DFT results

| Compound | System | Method | Remark | C_Q (e²qQ/h) of ¹⁷O [MHz] |
|---|---|---|---|---|
| low-density amorphous InGaZnO4 (5.53 g/cm³) | O atom (bonded to 1 In, 1 Ga and 1 Zn; 3.84 Å from the defect) at interstitial H (charge -1; as a hydroxyl; nearest metals Zn at 2.4 Å, Zn at 2.4 Å, Ga at 2.5 Å, In at 2.9 Å and Ga at 2.9 Å) | HSE06 on r2SCAN geometries | such values missed their lab check; a learned potential made the glass; metals trap two of the electrons, and in HSE06 such forms are almost never as stable as charge +1; includes a lasting rearrangement of the glass | 5.55 |